DFT results

hexagonal ZnO (zinc monoxide) in P6$_3$mc, 1/3[$\bar{1}$2$\bar{1}$0](10$\bar{1}$0) slip, slip between atomic layers 1.85 Å apart, 2% in-plane biaxial tension / PBEsol on r2SCAN geometries (remark: not checked against measurements) / unstable stacking fault energy γ$_{usf}$ with relaxation only normal to the slip plane: 1221 mJ/m²
monoclinic YAl$_3$N$_4$ in Cm, N-site C, ordered alloy, substitution at a 2a site surrounded by 2 aluminum and 2 yttrium atoms, on average 1.99 Å away / DD-RSH-CAM (remark: this method missed its lab check) / (0/-) charge transition level above the VBM: 2.63 eV / (0/-) charge transition level below the CBM: 1.63 eV
tetragonal GeSi$_3$ in P$\bar{4}$m2, Ge-site Ta, chemically ordered alloy, growth conditions giving the lowest formation energy, Δμ(Ta) = -1.38 eV, Δμ(Ge) = 0 eV with respect to elemental Ta and Ge / r2SCAN with HSE06 band edges (remark: not checked against measurements) / defect formation energy of the +1 charge state for E$_F$ at the valence band edge: 4.52 eV / defect formation energy of the 0 charge state for E$_F$ at the valence band edge: 4.77 eV / defect formation energy of the -1 charge state for E$_F$ at the valence band edge: 5.42 eV / defect formation energy of the -2 charge state for E$_F$ at the valence band edge: 6.92 eV / formation energy ΔE$_f$ with the Fermi level at the center of the bandgap: 4.77 eV
the aqueous reaction H2O + SiCl(OH)(OSiH3)2 → HCl + Si(OH)2(OSiH3)2, undissociated molecules at 1 mol/L in pure water, no explicit solvent / ωB97M-V/C-PCM//B3LYP-D4 (remark: checked against only a few measurements) / Gibbs free energy of reaction at 25 °C: -18.8 kJ/mol